C₁₄H₁₇N₃O₄S in P1̄ | r2SCAN+rVV10 shifted to the HSE06 gap | Abbe number 4.6
Ba₂SrF₈ in C2/m | r2SCAN shifted to the HSE06 gap | Abbe number 9.9
C₁₅H₁₀ClNO₄S in P1̄ | r2SCAN+rVV10 shifted to the HSE06 gap | Abbe number 6.0
C5H4ClNO2 in P21/c | r2SCAN+rVV10 shifted to the HSE06 gap | Abbe number 13
RbKCl₆ in P2/m | r2SCAN+rVV10 shifted to the HSE06 gap | Abbe number 15
RbCdBe2F8 in C2/m | r2SCAN shifted to the HSE06 gap | Abbe number 7.2
nickel carbodiimide (NiCN₂) in P6₃/mmc | r2SCAN shifted to the HSE06 gap | Abbe number 12
Rb₂PtBr₂F₄ in I4/mmm | r2SCAN shifted to the HSE06 gap | Abbe number 14